Calculated properties

Crystal; Symmetry; Method; Result
Ba5TeS4; P63/mmc; the RPA on formation and cohesion (on r2SCAN's orbitals); "cohesive energy by the RPA 4.55 eV per atom; formation energy by the RPA -2.34 eV per atom"
MgAl10O16; R3m; the RPA on formation and cohesion (on r2SCAN's orbitals); "cohesive energy by the RPA 6.06 eV per atom; formation energy by the RPA -3.36 eV per atom"
Ti2FeIr; P4/mmm; the RPA on formation and cohesion (on r2SCAN's orbitals); cohesive energy by the RPA 5.78 eV per atom
Ti4MoOs3; Im-3m; the RPA on formation and cohesion (on r2SCAN's orbitals); cohesive energy by the RPA 6.87 eV per atom
LiAlB4C4; C2/m; the RPA on formation and cohesion (on r2SCAN's orbitals); "cohesive energy by the RPA 5.74 eV per atom; formation energy by the RPA -0.20 eV per atom"
TiTaCr; Imma; the RPA on formation and cohesion (on r2SCAN's orbitals); cohesive energy by the RPA 5.39 eV per atom
wurtzite InBi; -; the RPA on formation and cohesion (on r2SCAN's orbitals); "cohesive energy by the RPA 2.47 eV per atom; formation energy by the RPA 0.02 eV per atom"
Sc2SeS; R3m; the RPA on formation and cohesion (on r2SCAN's orbitals); "cohesive energy by the RPA 5.16 eV per atom; formation energy by the RPA -1.92 eV per atom"